Calculated properties

| Crystal | Space group | Case | Theory | Lowest optical phonon at the zone centre (negative if imaginary) [cm⁻¹] |
|---|---|---|---|---|
| ScMoV4 | F-43m | on the lattice of ScMoCr4 | PBEsol | 144.1 |